First-principles data

orthorhombic ordered Nb$_3$Ga$_{0.25}$Al$_{0.75}$ (space group Pmmm, orthorhombic)
functional: r²SCAN
density: 7.57 g/cm³
energy above competing phases: 37 meV/atom
cohesive energy: 5.89 eV/atom
states at Fermi level: 1.43 per eV per atom

monoclinic LuWO$_4$ (space group P2/c, monoclinic)
functional: r²SCAN
density: 9.96 g/cm³
energy above competing phases: 72 meV/atom
cohesive energy: 6.86 eV/atom

monoclinic AgCdInSe$_3$ (space group Cm, monoclinic)
functional: r2SCAN+rVV10
density: 5.67 g/cm³
energy above competing phases: 14 meV/atom
cohesive energy: 3.10 eV/atom

hexagonal Cr$_{47}$C$_{48}$S (space group P-62m, hexagonal)
functional: PBEsol
density: 6.54 g/cm³
energy above competing phases: 118 meV/atom
states at Fermi level: 0.33 per eV per atom

orthorhombic Nb$_3$Be$_2$B$_2$ (space group Immm, orthorhombic)
functional: PBEsol
density: 6.80 g/cm³
energy above competing phases: 10 meV/atom
states at Fermi level: 0.26 per eV per atom

monoclinic Mg$_2$PN$_3$ (space group Cc, monoclinic)
functional: r²SCAN
density: 3.09 g/cm³
energy above competing phases: 85 meV/atom
cohesive energy: 4.57 eV/atom

monoclinic Ga$_{36}$ON$_{36}$ (space group Cm, monoclinic), ISPIN = 1
functional: r²SCAN
density: 6.07 g/cm³
cohesive energy: 4.42 eV/atom

Mn6AlGe (space group P4/mmm)
functional: r²SCAN
density: 6.37 g/cm³
energy above competing phases: 4 meV/atom
cohesive energy: 3.52 eV/atom
states at Fermi level: 0.47 per eV per atom

cubic Ti$_7$TaN$_8$ (space group Fm-3m, cubic)
functional: r²SCAN
density: 6.76 g/cm³
energy above competing phases: 30 meV/atom
cohesive energy: 6.78 eV/atom
states at Fermi level: 0.39 per eV per atom

Nb5B6 (space group Cmmm)
functional: r2SCAN+rVV10
density: 7.43 g/cm³
energy above competing phases: 0 meV/atom
cohesive energy: 7.37 eV/atom
states at Fermi level: 0.26 per eV per atom

monoclinic AgAuI$_4$ (space group C2/c, monoclinic)
functional: r2SCAN+rVV10
density: 6.69 g/cm³
energy above competing phases: -15 meV/atom
cohesive energy: 2.27 eV/atom

hexagonal Zr$_5$AgPb$_3$ (space group P6$_3$/mcm, hexagonal)
functional: r²SCAN
density: 9.75 g/cm³
energy above competing phases: -10 meV/atom
cohesive energy: 4.76 eV/atom
states at Fermi level: 0.80 per eV per atom

tetragonal SrInP (space group P4/nmm, tetragonal)
functional: r2SCAN+rVV10
density: 4.52 g/cm³
energy above competing phases: 53 meV/atom
cohesive energy: 3.59 eV/atom
states at Fermi level: 0.21 per eV per atom

tetragonal cesium hexabromotungstate(V) (CsWBr$_6$) (space group I-4m2, tetragonal)
functional: r²SCAN
density: 4.25 g/cm³
energy above competing phases: 16 meV/atom
cohesive energy: 3.06 eV/atom

orthorhombic NdNiGa$_4$ (space group Cmcm, orthorhombic)
functional: r²SCAN
density: 7.59 g/cm³
energy above competing phases: 30 meV/atom
states at Fermi level: 0.32 per eV per atom

hexagonal BaNbS$_3$ (space group P6$_3$/mmc, hexagonal)
functional: PBEsol
density: 4.85 g/cm³
energy above competing phases: 34 meV/atom
states at Fermi level: 0.32 per eV per atom

Sc8Pd2Pt (space group C2/m)
functional: r²SCAN
density: 5.52 g/cm³
energy above competing phases: 27 meV/atom
cohesive energy: 4.80 eV/atom
states at Fermi level: 0.70 per eV per atom

rhombohedral Tb$_2$Ag$_2$Zn$_{15}$ (space group R-3m, rhombohedral)
functional: r²SCAN
density: 8.36 g/cm³
energy above competing phases: -2 meV/atom
states at Fermi level: 0.35 per eV per atom

elemental silver (Ag)
functional: r2SCAN+rVV10
density: 10.58 g/cm³
energy above competing phases: 2 meV/atom
cohesive energy: 3.17 eV/atom
states at Fermi level: 0.25 per eV per atom
experiment: density = 10.5 g/cm³ (pure), cohesive energy = 2.95 eV per atom (at 0 K)

monoclinic Er$_2$Te$_4$O$_{11}$ (space group C2/c, monoclinic)
functional: r²SCAN
density: 6.99 g/cm³
energy above competing phases: -11 meV/atom

cubic MgPtBi (space group F-43m, cubic)
functional: r²SCAN
density: 10.53 g/cm³
cohesive energy: 3.83 eV/atom
states at Fermi level: 0.37 per eV per atom

monoclinic PrGd$_7$Mo$_{12}$O$_{48}$ (space group Cm, monoclinic)
functional: r²SCAN
density: 4.41 g/cm³
energy above competing phases: 12 meV/atom

cubic BaSrAlTaO$_6$ (space group F-43m, cubic)
functional: r²SCAN
density: 7.17 g/cm³
energy above competing phases: 11 meV/atom
cohesive energy: 6.57 eV/atom

cubic ordered Nb$_3$In$_{0.5}$Al$_{0.5}$ (space group Pm-3, cubic)
functional: r²SCAN
density: 8.04 g/cm³
energy above competing phases: 36 meV/atom
cohesive energy: 5.71 eV/atom
states at Fermi level: 1.37 per eV per atom

tetragonal Nb$_2$W$_3$ (space group I4/mmm, tetragonal)
functional: r²SCAN
density: 14.72 g/cm³
energy above competing phases: 8 meV/atom
cohesive energy: 7.41 eV/atom
states at Fermi level: 0.47 per eV per atom

YGeO (space group P21/m)
functional: r²SCAN
density: 5.37 g/cm³
energy above competing phases: 83 meV/atom
cohesive energy: 5.91 eV/atom
states at Fermi level: 0.21 per eV per atom

Co2TaGa (space group Fm-3m), no spin
functional: r²SCAN
density: 12.06 g/cm³
cohesive energy: 5.26 eV/atom
states at Fermi level: 1.241 per eV per atom

monoclinic CsMo$_3$O$_9$ (space group C2/m, monoclinic)
functional: r²SCAN
density: 4.65 g/cm³
energy above competing phases: 17 meV/atom
cohesive energy: 5.49 eV/atom

Nb6AuSb (space group Pm-3)
functional: r²SCAN
density: 10.04 g/cm³
energy above competing phases: 59 meV/atom
cohesive energy: 5.73 eV/atom
states at Fermi level: 1.57 per eV per atom

hexagonal ScPtCd (space group P-62m, hexagonal)
functional: r²SCAN
density: 10.13 g/cm³
energy above competing phases: 65 meV/atom
cohesive energy: 4.41 eV/atom
states at Fermi level: 0.84 per eV per atom

orthorhombic HgBeSe$_2$ (space group Pna2$_1$, orthorhombic)
functional: r2SCAN+rVV10
density: 6.89 g/cm³
energy above competing phases: 32 meV/atom
cohesive energy: 3.06 eV/atom

tetragonal In$_2$SnBi (space group P4mm, tetragonal)
functional: r2SCAN+rVV10
density: 8.36 g/cm³
energy above competing phases: 122 meV/atom
cohesive energy: 2.72 eV/atom
states at Fermi level: 0.51 per eV per atom